compound & space group & method & formation energy per atom [eV per atom] & lab value \\
\hline
Ge$_3$Te$_2$Se & Pnma & r²SCAN+rVV10 & -0.07 & - \\
Ta$_3$RhY$_2$O$_6$F$_{12}$ & P$\bar{3}$ & r²SCAN+rVV10 & -3.41 & - \\
Cu2O & Pn-3m & r²SCAN+rVV10 & -0.49 & formation enthalpy -168.6 kJ/mol (cuprite, 298 K) \\
lithium strontium antimonide (LiSrSb) & Pnma & r²SCAN+rVV10 & -1.14 & - \\
bismuth indium sulfide (BiInS$_2$) & R$\bar{3}$m & optB86b-vdW & -0.42 & - \\
NiAs-type CrTe & - & DFT-r2SCAN & -0.38 & - \\
TiNbVO6 & Cm & DFT-r2SCAN & -3.00 & - \\
OsK$_2$O$_2$F$_4$ & I4/mmm & r²SCAN+rVV10 & -2.23 & - \\
Ta$_4$OsCs$_5$OF$_{29}$ & P1 & r²SCAN+rVV10 & -3.29 & - \\
calcium oxide (CaO$_2$) & Pnnm & DFT-r2SCAN & -2.09 & CaO2 (I4/mmm): formation enthalpy -659.4 kJ/mol, or -2.278 eV/atom (298 K) \\
copper tantalum oxide (CuTa$_2$O$_6$) & P2$_1$/c & r²SCAN+U & -2.65 & - \\
strontium bismuth iodide (Sr$_2$BiI) & R$\bar{3}$m & r²SCAN+rVV10 & -1.47 & - \\
Ge5SbTe4 & I4/mmm & r²SCAN+rVV10 & 0.03 & - \\
hafnium zirconium oxide (Hf$_3$ZrO$_8$) & I$\bar{4}$2m & DFT-r2SCAN & -3.74 & - \\
ruthenium aluminum boride (Ru$_3$AlB$_2$) & Pmm2 & DFT-r2SCAN & -0.44 & - \\
BN & Amm2 & DFT-r2SCAN & -1.32 & BN (phase not stated): formation enthalpy -252.4 kJ/mol (298 K) \\
radium lead oxide (Ra$_3$PbO) & P6$_3$/mmc & r²SCAN+rVV10 & -1.42 & - \\
magnesium nickel silicide (Mg$_4$NiSi) & Cmce & DFT-r2SCAN & -0.04 & - \\
V5Mn7Fe4 & P-43m & DFT-r2SCAN & -0.05 & - \\
hafnium tantalum boride (HfTaB$_4$) & P6/mmm & DFT-r2SCAN & -0.89 & - \\
MgKHF$_2$ & P6$_3$/mmc & r²SCAN+rVV10 & -2.52 & - \\
GeSi$_5$As$_4$ & C2/m & DFT-r2SCAN & -0.06 & - \\
cesium yttrium manganese selenide (CsYMnSe$_3$) & Cmcm & r²SCAN+rVV10 & -1.70 & - \\
AuSiP & P63mc & DFT-r2SCAN & -0.24 & - \\